Calculated properties

## gaseous IrH(CO), name: carbonylhydridoiridium
binary-encounter-Bethe (BEB) theory on G0W0 levels//ωB97X-D3(BJ) results
remark: not checked against measurements
Maxwellian-averaged ionization rate coefficient at an electron temperature of 2 eV: 7.8e-16 m³/s
Maxwellian-averaged ionization rate coefficient at an electron temperature of 3 eV: 4.6e-15 m³/s
Maxwellian-averaged ionization rate coefficient at an electron temperature of 5 eV: 2.2e-14 m³/s
Maxwellian-averaged ionization rate coefficient at an electron temperature of 10 eV: 9.4e-14 m³/s

## gaseous Fe(CO)3(thf), name: tricarbonyl(tetrahydrofuran)iron
binary-encounter-Bethe (BEB) theory on G0W0 levels//ωB97X-D3(BJ) results
remark: not checked against measurements
Maxwellian-averaged ionization rate coefficient at an electron temperature of 2 eV: 1.1e-15 m³/s
Maxwellian-averaged ionization rate coefficient at an electron temperature of 3 eV: 6e-15 m³/s
Maxwellian-averaged ionization rate coefficient at an electron temperature of 5 eV: 3.3e-14 m³/s
Maxwellian-averaged ionization rate coefficient at an electron temperature of 10 eV: 1.6e-13 m³/s

## gaseous GaMe3(NMe3), name: trimethyl(trimethylamine)gallium
binary-encounter-Bethe (BEB) theory on G0W0 levels//ωB97X-D3(BJ) results
remark: not checked against measurements
Maxwellian-averaged ionization rate coefficient at an electron temperature of 2 eV: 6.7e-16 m³/s
Maxwellian-averaged ionization rate coefficient at an electron temperature of 3 eV: 5.2e-15 m³/s
Maxwellian-averaged ionization rate coefficient at an electron temperature of 5 eV: 3.3e-14 m³/s
Maxwellian-averaged ionization rate coefficient at an electron temperature of 10 eV: 1.7e-13 m³/s

## gaseous AsCl2(OtBu), name: (tert-butoxy)dichloroarsine
binary-encounter-Bethe (BEB) theory on G0W0 levels//ωB97X-D3(BJ) results
remark: not checked against measurements
Maxwellian-averaged ionization rate coefficient at an electron temperature of 2 eV: 4.1e-16 m³/s
Maxwellian-averaged ionization rate coefficient at an electron temperature of 3 eV: 4e-15 m³/s
Maxwellian-averaged ionization rate coefficient at an electron temperature of 5 eV: 2.9e-14 m³/s
Maxwellian-averaged ionization rate coefficient at an electron temperature of 10 eV: 1.6e-13 m³/s

## gaseous TaCl(OH), name: chloro(hydroxo)tantalum
binary-encounter-Bethe (BEB) theory on Hartree-Fock orbitals with an ωB97M-V threshold results
remark: not checked against measurements; a ground state's spin is unsure
Maxwellian-averaged ionization rate coefficient at an electron temperature of 2 eV: 7.9e-16 m³/s

## gaseous SnCl3(OSiMe3), name: trichloro(trimethylsiloxo)tin
binary-encounter-Bethe (BEB) theory on G0W0 levels//ωB97X-D3(BJ) results
remark: not checked against measurements
Maxwellian-averaged ionization rate coefficient at an electron temperature of 2 eV: 4e-16 m³/s
Maxwellian-averaged ionization rate coefficient at an electron temperature of 3 eV: 4.2e-15 m³/s
Maxwellian-averaged ionization rate coefficient at an electron temperature of 5 eV: 3.2e-14 m³/s
Maxwellian-averaged ionization rate coefficient at an electron temperature of 10 eV: 1.8e-13 m³/s

## gaseous ZrF4(OMe2), name: (dimethyl ether)tetrafluorozirconium
binary-encounter-Bethe (BEB) theory on G0W0 levels//ωB97X-D3(BJ) results
remark: not checked against measurements
Maxwellian-averaged ionization rate coefficient at an electron temperature of 2 eV: 7.6e-17 m³/s
Maxwellian-averaged ionization rate coefficient at an electron temperature of 3 eV: 1.1e-15 m³/s
Maxwellian-averaged ionization rate coefficient at an electron temperature of 5 eV: 1.1e-14 m³/s
Maxwellian-averaged ionization rate coefficient at an electron temperature of 10 eV: 7.6e-14 m³/s

## gaseous IrCp(CO)(NCMe), name: (acetonitrile)(carbonyl)(cyclopentadienyl)iridium
binary-encounter-Bethe (BEB) theory on Hartree-Fock orbitals with an ωB97M-V threshold results
remark: not checked against measurements
Maxwellian-averaged ionization rate coefficient at an electron temperature of 2 eV: 9.8e-16 m³/s
Maxwellian-averaged ionization rate coefficient at an electron temperature of 3 eV: 6.1e-15 m³/s
Maxwellian-averaged ionization rate coefficient at an electron temperature of 5 eV: 3.4e-14 m³/s
Maxwellian-averaged ionization rate coefficient at an electron temperature of 10 eV: 1.7e-13 m³/s

## gaseous Hf(NEtMe)3, name: tris(ethylmethylamido)hafnium
binary-encounter-Bethe (BEB) theory on G0W0 levels//ωB97X-D3(BJ) results
remark: not checked against measurements
Maxwellian-averaged ionization rate coefficient at an electron temperature of 2 eV: 3.3e-15 m³/s
Maxwellian-averaged ionization rate coefficient at an electron temperature of 3 eV: 1.6e-14 m³/s
Maxwellian-averaged ionization rate coefficient at an electron temperature of 5 eV: 7.3e-14 m³/s
Maxwellian-averaged ionization rate coefficient at an electron temperature of 10 eV: 3.2e-13 m³/s

## gaseous ScCp2(SH), name: bis(cyclopentadienyl)(sulfanyl)scandium
binary-encounter-Bethe (BEB) theory on Hartree-Fock orbitals with an ωB97M-V threshold results
remark: not checked against measurements
Maxwellian-averaged ionization rate coefficient at an electron temperature of 2 eV: 1.4e-15 m³/s
Maxwellian-averaged ionization rate coefficient at an electron temperature of 3 eV: 8.9e-15 m³/s
Maxwellian-averaged ionization rate coefficient at an electron temperature of 5 eV: 4.8e-14 m³/s
Maxwellian-averaged ionization rate coefficient at an electron temperature of 10 eV: 2.2e-13 m³/s

## gaseous InEt2(hmds), name: (bis(trimethylsilyl)amido)diethylindium (INCA-1)
binary-encounter-Bethe (BEB) theory on G0W0 levels//ωB97X-D3(BJ) results
remark: not checked against measurements
Maxwellian-averaged ionization rate coefficient at an electron temperature of 2 eV: 1.3e-15 m³/s
Maxwellian-averaged ionization rate coefficient at an electron temperature of 3 eV: 1e-14 m³/s
Maxwellian-averaged ionization rate coefficient at an electron temperature of 5 eV: 6.5e-14 m³/s
Maxwellian-averaged ionization rate coefficient at an electron temperature of 10 eV: 3.3e-13 m³/s

## gaseous WO(NH2), name: amidooxotungsten
binary-encounter-Bethe (BEB) theory on G0W0 levels//ωB97X-D3(BJ) results
remark: not checked against measurements
Maxwellian-averaged ionization rate coefficient at an electron temperature of 2 eV: 5.7e-16 m³/s
Maxwellian-averaged ionization rate coefficient at an electron temperature of 3 eV: 3.6e-15 m³/s
Maxwellian-averaged ionization rate coefficient at an electron temperature of 5 eV: 1.9e-14 m³/s
Maxwellian-averaged ionization rate coefficient at an electron temperature of 10 eV: 8.1e-14 m³/s